First-principles data

With rev-vdW-DF2//r²SCAN+rVV10, we obtain for B(OMe)3 adsorbed on α-cristobalite SiO2(101) with 4.9 single silanols per nm² (molecularly adsorbed at 0.61 per nm²) (remark: the same calculation in r2SCAN+rVV10 missed its lab check) a ΔE$_{ads}$ (negative means binding) of -0.82 eV.
With rev-vdW-DF2//r²SCAN+rVV10, we obtain for MeSO3H adsorbed on Si(100)-(2×1), with one H on each dimer atom (molecularly adsorbed at 0.85 per nm²) (remark: not checked against measurements) a ΔE$_{ads}$ (negative means binding) of -0.39 eV.
Calculations on adsorbed BH$_{3}$ on a fluorinated α-Al$_{2}$O$_{3}$ (0001) surface carrying 15.3 bridging F atoms per nm² (molecularly adsorbed at 0.73 per nm²) with rev-vdW-DF2//r²SCAN+rVV10 (remark: not checked against measurements; counts from the monomer, though the vapour can be largely dimers) yield a ΔE$_{ads}$ (negative means binding) of -0.18 eV.
Calculations on GeH$_{4}$ on the (001) face of fluorinated monoclinic HfO$_{2}$ with 7.6 bridging F/nm² (molecularly adsorbed at 0.95 per nm²) with RPBE-D3//r²SCAN+rVV10 (remark: not checked against measurements; one of several forms of this termination; the surface is metastable, as it has a lower form) yield a ΔE$_{ads}$ (negative means binding) of -0.34 eV.